Computed values

GW (G0W0 from PBE) predicts that InGa3Te2Se2 (P3m1, trigonal) (remark: doubtful: the step to a band edge, which was taken from another method's bands, may not hold here) has a theoretical band-gap energy of 0.00 eV.